Simulation summary

Calculations on magnesium on the gallium site with added hydrogen near the interface of a-SiO$_{2}$ on a-InGaZnO$_{4}$ (2.7 Å from interface 1 on the amorphous InGaZnO$_{4}$ side) with HSE06 (remark: one site in one model; a metastable level; involves a charge at which the stack's own anions bond to each other; this method missed its lab check) yield a thermodynamic charge-state transition energy (+2/+1) measured from the valence band top of amorphous InGaZnO$_{4}$ of 1.14 eV.

With HISS, we obtain for Sn_Ga near the a-HfO$_{2}$/a-InGaZnO$_{4}$ interface (1.2 Å from interface 1 on the amorphous InGaZnO$_{4}$ side) (remark: one site in one model; one charge is only metastable; includes a wider rearrangement of the stack; an unsure charge correction; the same calculation in HSE06 missed its lab check) a thermodynamic charge-state transition energy (+1/0) measured from the valence band top of amorphous InGaZnO$_{4}$ of 5.74 eV.

With HSE06, we obtain for an O vacancy with extra NH, near the a-Al$_{2}$O$_{3}$/a-InGaZnO$_{4}$ interface (6.4 Å from interface 1 on the amorphous InGaZnO$_{4}$ side) (remark: one site in one model; a metastable level; the passivant doesn't stay bonded at the defect; includes a wider rearrangement of the stack; an unsure charge correction; its depth differs with its charge; this method missed its lab check) a thermodynamic charge-state transition energy (+5/+4) measured from the valence band top of amorphous InGaZnO$_{4}$ of 1.11 eV.